Simulation summary

We ran MVS on AuFeY2 (P4/mmm, No. 123) and found that its electronic DOS in a window of about ±0.4 eV centered on the Fermi energy is 1.051 states/eV per atom and its spin polarization near the Fermi level is -40.99 %.
We ran SCAN on AgPdRhZr (Pmmm, No. 47) and found that its electronic DOS in a window of about ±0.4 eV centered on the Fermi energy is 0.278 states/eV per atom.
We ran AM05 on CdHgTe2 (P4/nmm) (4 + 4 superlattice) and found that its electronic DOS in a window of about ±0.4 eV centered on the Fermi energy is 0.461 states/eV per atom.
When AsGe2P (Amm2, No. 38) (superlattice with 1/1 periodicity) is calculated with DFT-LDA, the electronic DOS in a window of about ±0.4 eV centered on the Fermi energy is 0.262 states/eV per atom.
We ran HSE on Ge3SiTa2 (Amm2, No. 38) and found that its electronic DOS in a window of about ±0.4 eV centered on the Fermi energy is 0.226 states/eV per atom.
When Ge2LaPdSi (I4mm, No. 107) is calculated with r²SCAN, the electronic DOS in a window of about ±0.4 eV centered on the Fermi energy is 0.264 states/eV per atom.
When As2Ga3InNP (Pmm2, No. 25) (superlattice with 1/1 periodicity) is calculated with rMS-RPBEl, the electronic DOS in a window of about ±0.4 eV centered on the Fermi energy is 0.074 states/eV per atom.
We ran r²SCAN on Au2MgYZn2 (P-3m1, No. 164) and found that its electronic DOS in a window of about ±0.4 eV centered on the Fermi energy is 0.432 states/eV per atom.
When C2NbV (Pmmn, No. 59) (superlattice with 4/4 periodicity) is calculated with GGA-PBEsol, the electronic DOS in a window of about ±0.4 eV centered on the Fermi energy is 0.499 states/eV per atom.
When GaIrRuTi (F-43m, No. 216) (superlattice with 1/1 periodicity) is calculated with GGA-PBEsol, the electronic DOS in a window of about ±0.4 eV centered on the Fermi energy is 0.262 states/eV per atom, the arithmetic mean of the Voigt and Reuss shear moduli is 126.8 GPa, the modulus of elasticity (Hill average) is 325.5 GPa, the maximum zone-centre vibrational frequency of the computational cell is 247.7 1/cm, the Poisson's ratio from the Hill-averaged bulk and shear moduli is 0.283 and the vL (polycrystal) is 5.830 km/s.
We ran GGA-PBEsol on KDyO2 (R-3m) (remark: doubtful) and found that its electronic DOS in a window of about ±0.4 eV centered on the Fermi energy is 1.097 states/eV per atom.
We ran WC on Co2Fe4GeSi (P-4m2, No. 115) (superlattice with 1/1 periodicity) and found that its electronic DOS in a window of about ±0.4 eV centered on the Fermi energy is 0.608 states/eV per atom, its spin polarization near the Fermi level is 5.54 % and its maximum spin magnetic moment on a single atom is 2.630 Bohr magnetons.
We ran r²SCAN on Nb2CrRh (P4/mmm) and found that its electronic DOS in a window of about ±0.4 eV centered on the Fermi energy is 0.749 states/eV per atom.
We ran GGA-PBEsol on PbSSe (P4/nbm, No. 125) (superlattice with 2/2 periodicity) and found that its electronic DOS in a window of about ±0.4 eV centered on the Fermi energy is 0.083 states/eV per atom.
When V2FeRu (P4/mmm) (1 + 1 superlattice) is calculated with r²SCAN, the electronic DOS in a window of about ±0.4 eV centered on the Fermi energy is 0.867 states/eV per atom, the spin polarization near the Fermi level is 22.22 % and the maximum spin magnetic moment on a single atom is 2.269 Bohr magnetons.
When Co2NiZr2 (Immm, No. 71) is calculated with BLYP, the electronic DOS in a window of about ±0.4 eV centered on the Fermi energy is 1.153 states/eV per atom.
We ran r²SCAN on Ti4Cu3Ni3 (Cmmm) (1 + 1 superlattice) and found that its electronic DOS in a window of about ±0.4 eV centered on the Fermi energy is 0.685 states/eV per atom, its spin polarization near the Fermi level is 14.28 % and its maximum spin magnetic moment on a single atom is 0.579 Bohr magnetons.
We ran SCAN+rVV10 on Ba2NbO6Zr (P4/mmm, No. 123) (superlattice with 1/1 periodicity) and found that its electronic DOS in a window of about ±0.4 eV centered on the Fermi energy is 0.243 states/eV per atom.
When Ag2AlY (Fm-3m, No. 225) is calculated with HSE, the electronic DOS in a window of about ±0.4 eV centered on the Fermi energy is 0.306 states/eV per atom.
We ran GGA-PBEsol on CoFeMn10 (Cmmm, No. 65) (superlattice with 2/2 periodicity) (remark: doubtful) and found that its electronic DOS in a window of about ±0.4 eV centered on the Fermi energy is 1.137 states/eV per atom, its spin polarization near the Fermi level is -5.53 % and its maximum spin magnetic moment on a single atom is 1.723 Bohr magnetons.
We ran HSE on AlMo6Pt (Pm-3, No. 200) (superlattice with 1/1 periodicity) and found that its electronic DOS in a window of about ±0.4 eV centered on the Fermi energy is 0.411 states/eV per atom.
When AuGaNiPt (P4/nmm, No. 129) (superlattice with 1/1 periodicity) is calculated with PBEsol+SOC, the electronic DOS in a window of about ±0.4 eV centered on the Fermi energy is 0.660 states/eV per atom.
We ran GGA-PBEsol on CeCuSi (P63/mmc, No. 194) and found that its electronic DOS in a window of about ±0.4 eV centered on the Fermi energy is 2.767 states/eV per atom, its spin polarization near the Fermi level is 47.71 %, its arithmetic mean of the Voigt and Reuss shear moduli is 52.38 GPa, its modulus of elasticity (Hill average) is 132.9 GPa, its elastic modulus C11 is 187.3 GPa and its elastic modulus C12 is 53.08 GPa.
When body-centered cubic gold is calculated with sX-LDA, the electronic DOS in a window of about ±0.4 eV centered on the Fermi energy is 0.224 states/eV per atom.